Formula; Space group; Case; Functional; Remark; Result
A15 Ti3Au; -; point defect Na_Au, 1 in 8; r2SCAN; -; substitution energy 4.92 eV
(110) BaIrIn2 surface; Cmcm; 4.1 Å film; LDA; doubtful; work function 3.18 eV
Ni2SnSb; Pmmn; As substituting for Sb, 1 in 8; HSE06; -; substitution energy 0.10 eV
IrNi6Cu3Ag2; Immm; -; r2SCAN; -; net magnetic moment 0.33 μB per atom
BaZn2AlGe; I4mm; neutral point defect V_Ge, 25-atom cell, from the pure elements; BEEF-vdW; doubtful: it includes the strain energy of another functional's geometry; formation energy 1.77 eV
NbW4S8Se2; Cm; neutral point defect W_Se (site 1 of 2), 30-atom cell; GFN1-xTB (tight binding); doubtful: the average over energy may be far from the value at the Fermi level itself, and can even change the other way; density of states within about 0.4 eV of the Fermi level 0.381 states/eV per atom
W6Fe7; R-3m; (10-11) surface, 8.0 Å film; PBEsol; -; work function 4.51 eV
(100) Ag8Al3 surface; C2/m; 8.8 Å film; rev-vdW-DF2; doubtful: it includes the strain energy of another functional's geometry; surface energy 1.27 J/m²
TaNb3Mo; P-1; Bi substituting for Ta, 1 in 6; r2SCAN+SOC; doubtful: it includes the strain energy of another functional's geometry; substitution energy 0.88 eV
Ta7NbN4; P3m1; point defect O_N (site 4 of 4), 1 in 16; MACE-MPA-0 (machine-learned potential); -; substitution energy -0.68 eV
TaWS3Se; Pm; sheet, 1 layer; vdW-DF2; -; density of states within about 0.2 eV of the Fermi level 0.431 states/eV per atom
In3GaSe4; Cm; nanosheet, 2 layers; TASK; doubtful; electron affinity 3.61 eV
FeRhCo2N; P2/m; point defect O_N, 1 in 6; PBEsol; -; substitution energy -0.76 eV
Ca2AgZn3Sn4; C222; point defect Ge_Sn (site 2 of 3), 1 in 12; r2SCAN; -; substitution energy 0.05 eV
ScRhPtZn; F-43m; -; LDA; doubtful: it includes the strain energy of another functional's geometry; formation energy -0.89 eV per atom
Zr3S3Se2Te; Cm; nanosheet, 2 layers; HSE06+D3; doubtful; electron affinity 4.96 eV
LaY2Cu; P4/mmm; -; PBEsol; -; bulk modulus 46 GPa
(10-10) ZrCrGe surface; P-62m; 5.8 Å film; PBEsol; -; calculated band gap 0.00 eV
VNi5; -; (110) thin film, about 9 Å thick ({311} on the underlying cubic axes), with Pd for the outermost Ni; PBEsol; -; "mean distance to the nearest neighbour 2.417 Å; height between the outermost atoms 8.705 Å; distance from a replaced site to the nearest atom of the rest of the film 2.455 Å"
Nb3VTe8; -; point defect Sb_Te (next to 2 Nb and 1 V) in a sheet, 12.5% Sb; r2SCAN; not the ground state; "density of states within about 0.4 eV of the Fermi level 0.524 states/eV per atom; spin polarisation near the Fermi level 19.10 %; net spin moment of the cell 2.56 μB; largest spin moment on one atom 1.959 μB"
Ca2Pt4Zn3Sn; P-4m2; neutral point defect V_Ca, 30-atom cell, from the pure elements; r2SCAN+SOC; doubtful: it includes the strain energy of another functional's geometry; formation energy 3.87 eV
Ta2Mn3Ge; P63/mmc; neutral point defect V_Ge, 36-atom cell, from the pure elements; r2SCAN; -; formation energy 3.84 eV
LiMgFeO3; C2; neutral point defect V_Li, 36-atom cell; PBEsol+U; -; "net spin moment of the cell 1.001 μB; largest spin moment on one atom 4.298 μB"
(100) Ag2S3 surface; Fdd2; 15.0 Å film; r2SCAN; -; electron affinity 4.31 eV
(101) CsRu2As2 surface; I4/mmm; 15.5 Å film; r2SCAN; -; work function 3.90 eV
(010) NbRhNi surface; Amm2; 5.4 Å film; HSEsol; doubtful: it includes the strain energy of another functional's geometry; surface energy 2.95 J/m²
Ca2Pt3CuAs4; C222; point defect Pb_As (site 2 of 3), 1 in 12; r2SCAN; -; density of states within about 0.4 eV of the Fermi level 0.359 states/eV per atom
AgAuC2N2S2; Cc; -; r2SCAN; -; "density 4.633 g/cm³; mean distance to the nearest neighbour 1.506 Å; lattice constant a 8.666 Å; lattice constant b 8.575 Å; lattice constant c 8.199 Å; β of the conventional cell 97.83 °"
La2GeI2; R-3m; point defect As_Ge, 1 in 7; r2SCAN-L; doubtful: it includes the strain energy of another functional's geometry; substitution energy -3.08 eV
SiP; R3m; sheet, 2 layers; PBEsol+D3(BJ); doubtful; mean electron effective mass 0.24 electron masses
(11-20) Ti4SiC2Sb surface; P-6m2; 7.8 Å film; r2SCAN; -; work function 3.79 eV
Ni3V2O8; Cmce; -; vdW-DF-C09; doubtful: it includes the strain energy of another functional's geometry; formation energy -1.82 eV per atom